Task: estimate the r²SCAN+D3(BJ) result for SnZr₂Hf₂S₁₀ [C2/m].
Answer: mean interlayer d-spacing 5.890 Å

Q: What does r²SCAN+D3(BJ) give for W₂TaS₄Se₂ [Cm]?
A: The mean interlayer d-spacing is 6.220 Å.